Calculated properties

According to mTASK, Bi2SiN2O2 (space group P-3m1, trigonal) (lattice fixed to that of Bi2CN2O2) has a directionally averaged hole effective mass (harmonic mean) of 1.048 mₑ and a median energy of optical excitations of 6.221 eV.
In the lab, unstrained InP (F-43m) shows a hole mass of 0.56 m_e (300 K). According to optB86b-vdW, zincblende indium monophosphide (space group F-43m, cubic) (shear strain of +2.25% between the [001] and [110] directions) has a directionally averaged hole effective mass (harmonic mean) of 0.096 mₑ, a strain-induced change in total energy of 1.685 meV atom⁻¹ and a tangential stress of 0.925 GPa.
According to DFT-PBEsol, yttrium orthotantalate (YTaO4) (space group P-4m2, tetragonal) (at 7.5 GPa) has a directionally averaged hole effective mass (harmonic mean) of 1.310 mₑ.
At the WC level, Sr2Bi2O7 (space group C2/m) (remark: doubtful) shows a directionally averaged hole effective mass (harmonic mean) of 2.593 mₑ.
According to DFT-PBEsol, lanthanum bismuth copper oxide (LaBiCu2O4) (space group P-3m1, trigonal) has a directionally averaged hole effective mass (harmonic mean) of 2.215 mₑ, a Voigt–Reuss–Hill shear modulus of 22.00 GPa, a Hill-averaged Young's modulus of 61.82 GPa, a single-crystal elastic constant C11 of 150.4 GPa and a single-crystal elastic constant C12 of 71.45 GPa.
According to r2SCAN+D3(BJ), Ag2SnCl6 (space group R-3) (remark: doubtful) has a directionally averaged hole effective mass (harmonic mean) of 2.267 mₑ.
At the DFT (r2SCAN) level, rubidium chloride (RbCl3) (space group R-3m, rhombohedral) (remark: doubtful) shows a directionally averaged hole effective mass (harmonic mean) of 2.348 mₑ.
According to DFT (r2SCAN), lanthanum pyrosilicate (La2Si2O7) (space group Fd-3m, cubic) (remark: doubtful) has a directionally averaged hole effective mass (harmonic mean) of 0.824 mₑ.
At the SG4 level, aluminum indium selenide (AlInSe3) (space group R3m, rhombohedral) shows a directionally averaged hole effective mass (harmonic mean) of 0.562 mₑ.
At the DFT (r2SCAN) level, C14H14PtO16 (space group P-1, triclinic) (remark: doubtful) shows a directionally averaged hole effective mass (harmonic mean) of 4.891 mₑ.
At the DFT (r2SCAN) level, Mg4Zn3CdSe8 (space group C2) (+1.5% uniaxial strain along [001]) shows a directionally averaged hole effective mass (harmonic mean) of 0.451 mₑ, a strain-induced change in total energy of 0.916 meV atom⁻¹ and a uniaxial stress σ (positive in tension) of 0.834 GPa.
According to hybrid DFT (HSE06), rubidium zinc mercury fluoride (Rb2ZnHgF6) (space group Fm-3m, cubic) (remark: doubtful) has a directionally averaged hole effective mass (harmonic mean) of 0.932 mₑ.
According to DFT (LDA), CdBH5 (space group C2/c) has a directionally averaged hole effective mass (harmonic mean) of 1.005 mₑ.
According to hybrid DFT (HSE06), lead tin sulfide (PbSnS2) (space group Amm2, orthorhombic) (remark: doubtful) has a directionally averaged hole effective mass (harmonic mean) of 0.211 mₑ.
According to hybrid DFT (HSE06), NaSrHgBi (space group F-43m) (-1.5% biaxial strain in the (001) plane) (remark: doubtful: two programs disagree under PBEsol) has a directionally averaged hole effective mass (harmonic mean) of 0.241 mₑ.
At the DFT (r2SCAN) level, potassium bismuth chloride (KBiCl6) (space group R-3m, rhombohedral) (remark: doubtful) shows a directionally averaged hole effective mass (harmonic mean) of 1.780 mₑ.
At the DFT-PBEsol level, SrMgYTaO6 (space group F-43m, cubic) shows a directionally averaged hole effective mass (harmonic mean) of 1.119 mₑ.
At the TASK level, cesium gold hydride (Cs2AuH5) (space group I4mm, tetragonal) (-2% biaxial strain parallel to (001)) shows a directionally averaged hole effective mass (harmonic mean) of 1.818 mₑ.
At the SCAN level, lutetium scandium niobium oxide (Lu2ScNbO7) (space group Cm, monoclinic) (lattice fixed to that of Lu2AlNbO7) shows a directionally averaged hole effective mass (harmonic mean) of 2.035 mₑ.
At the rev-vdW-DF2 level, tin platinum sulfide (SnPt3S8) (space group C2/m, monoclinic) (+2.4% biaxial strain parallel to (100)) (remark: doubtful: the gap is so narrow that the bands may be inverted) shows a directionally averaged hole effective mass (harmonic mean) of 0.560 mₑ.
At the GLLB-SC level, Hf2CN4 (space group P-3m1, trigonal) (+3% biaxial strain parallel to (0001)) (remark: doubtful) shows a directionally averaged hole effective mass (harmonic mean) of 1.097 mₑ.
According to DFT (r2SCAN), potassium sodium selenide (KNaSe) (space group P4/nmm, tetragonal) (remark: doubtful) has a directionally averaged hole effective mass (harmonic mean) of 1.428 mₑ.
According to GLLB-SC, cubic double perovskite strontium aluminum niobate (+3.6% axial strain in the [111] direction) (remark: doubtful: the result may have an error that comes from the set-up or the analysis) has a directionally averaged hole effective mass (harmonic mean) of 1.589 mₑ.
At the rev-vdW-DF2 level, POCl3 (space group Pmn21) (remark: doubtful) shows a directionally averaged hole effective mass (harmonic mean) of 2.453 mₑ.
At the rVV10 level, C16H30Si2 (space group P-1, triclinic) (at 1.5 GPa) (remark: doubtful: the cell isn't fully relaxed) shows a directionally averaged hole effective mass (harmonic mean) of 2.681 mₑ.
At the optB88-vdW level, SnClI (space group Pnma, orthorhombic) (remark: doubtful) shows a directionally averaged hole effective mass (harmonic mean) of 0.642 mₑ.
According to DFT (r2SCAN), sodium gold sulfide (Na3AuS2) (space group R32, rhombohedral) (lattice fixed to that of Ag3AuS2) has a directionally averaged hole effective mass (harmonic mean) of 1.375 mₑ.
At the MS-B86bl level, Ba2AuN (space group R-3m) (remark: doubtful) shows a directionally averaged hole effective mass (harmonic mean) of 0.571 mₑ.
At the SCAN+rVV10 level, rubidium sodium vanadium oxide (RbNa2VO4) (space group I-42m, tetragonal) (remark: doubtful) shows a directionally averaged hole effective mass (harmonic mean) of 3.447 mₑ.
At the BLYP level, lanthanum yttrium lithium oxide (La2YLi3O6) (space group C2/m, monoclinic) shows a directionally averaged hole effective mass (harmonic mean) of 2.215 mₑ.
According to DFT (r2SCAN), Lu2S2Te (space group Immm, orthorhombic) has a directionally averaged hole effective mass (harmonic mean) of 0.332 mₑ.
According to DFT (LDA), InSiO3 (space group P-31m, trigonal) (-3% [1-100] uniaxial strain, lateral dimensions fixed) has a directionally averaged hole effective mass (harmonic mean) of 0.985 mₑ.